{"formula": "Ru3PtCu2Al2", "sg": "#69", "xc": "PBEsol", "remark": "doubtful: the cell and its end members may not have kept one structure", "mixing energy relative to Pt2CuAl and Ru2CuAl in the P4/mmm structure [meV per atom]": 20.55}